According to PBEsol, the I adatom on the (0001) surface of ruthenium (Ru) (space group P6_3/mmc) (unreconstructed, with the A step (close-packed, with a square microfacet), on the vicinal (01-19) surface with terraces 10.5 Å wide on average, between A and B steps in turn, one I per 8.1 Å of step, with I in the terrace's middle, in an hcp hollow, bonded to 3 Ru of the terrace) (remark: not checked against measurements) has an energy relative to its best terrace site of 0.06 eV. At the r2SCAN+rVV10 on rescaled PBEsol geometries level, the B adatom on the (111) surface of copper (Cu) (space group Fm-3m) (unreconstructed, with the A step (close-packed, with a square microfacet), on the vicinal (557) surface with terraces 12.4 Å wide, one B per 7.6 Å of step, with B at the step, bonded to 2 Cu of the step's foot and 2 Cu of the step's edge) (remark: not checked against measurements) shows an energy relative to its best terrace site of -1.13 eV. At the r2SCAN+rVV10 on rescaled PBEsol geometries level, the Cl adatom on the (111) surface of rhodium (Rh) (space group Fm-3m) (unreconstructed, with the B step (close-packed, with a triangular microfacet), on the vicinal (332) surface with terraces 12.3 Å wide, one Cl per 8.0 Å of step, with Cl in the terrace's middle, in an hcp hollow, bonded to 3 Rh of the terrace) (remark: not checked against measurements; run without spin, though the metal is nearly magnetic) shows an energy relative to its best terrace site of 0.12 eV. According to PBEsol, the Br adatom on the (110) surface of molybdenum (Mo) (space group Im-3m) (unreconstructed, with the step along [1-11], on the vicinal (5 4 -1) surface with terraces 11.5 Å wide, one Br per 8.1 Å of step, with Br at the step, bonded to 2 Mo of the step's edge and 1 Mo of the terrace) (remark: not checked against measurements) has an energy relative to its best terrace site of -0.08 eV.